monoclinic Ti<sub>6</sub>CN<sub>3</sub> [P2<sub>1</sub>/m, no. 11]
functional: HSE06
density of electronic states g(E) within roughly 0.4 eV on either side of the Fermi level: 0.303 states/eV per atom

tetragonal NpLi<sub>4</sub>O<sub>5</sub> [I4/m, no. 87]
functional: r2SCAN
bulk elastic modulus: 91 GPa

Mg5Pt6Al [Immm], Au substituting for Pt (13-fold site), 1 in 12
functional: PBEsol
remark: doubtful
substitutional energy: 0.7 eV

Co2NbGe2 [I4/mmm]
functional: PET-OMat-S (machine-learned potential)
cell volume per atom: 14 Å³ per atom

monoclinic VNi<sub>2</sub>PO<sub>7</sub> [Cm, no. 8]
functional: DD-r2SCANH
theoretical largest energy gap near the Fermi level: 3.824 eV
theoretical gap between the highest occupied and lowest unoccupied levels: 3.824 eV
maximum local spin moment: 1.765 Bohr magnetons

CoI3 [R-3]
functional: HSE12s+SOC
theoretical minimum vertical band gap: 1.552 eV

monoclinic Zr<sub>3</sub>Hf<sub>4</sub>C<sub>2</sub>N<sub>5</sub> [Cm, no. 8], S<sub>C</sub> (next to 3 Hf and 3 Zr), 1 in 6
functional: PET-OMAD-S (machine-learned potential)
substitutional energy: -0.3 eV

rhombohedral ZnRu<sub>4</sub>V<sub>3</sub> [R-3m, no. 166], (11-20) surface plane, 8.4 Å film
functional: PBEsol
density of electronic states g(E) within roughly 0.2 eV on either side of the Fermi level: 0.813 states/eV per atom